Simulation summary

rhombohedral Au2TaSe in R-3m; HISS; density of electronic states g(E) within roughly 0.2 eV on either side of the Fermi level 0.346 states/eV per atom; mean magnitude of the group velocity on the Fermi surface 4.988 10⁵ m/s